{"compound": "In4Ga3As2Sb5", "space_group": "No. 1", "system": "neutral antimony-on-gallium antisite defect (next to 3 As and 3 Sb), supercell size: 28 atoms, reference: pure elements", "method": "HSE06", "remark": "doubtful: it includes the strain energy of another functional's geometry", "E_form [eV]": 0.2}